First-principles data

Compound & Space group & Theory & Remark & Energy of mixing from K2NaCl3 and K2AgCl3 in the I4/mmm structure [meV/atom] \\
\hline
K4NaAgCl6 & Cmmm & PBE+D3 & doubtful: it includes the strain energy of another functional's geometry & 0.120 \\